DFT results

Crystal	Space group	Theory	Remark	Energy of mixing from LiHClBr and LiHIBr in the Cm structure [meV/atom]
Li3H3ICl2Br3	Cm, No. 8	HSE06	doubtful: it includes the strain energy of another functional's geometry	3.776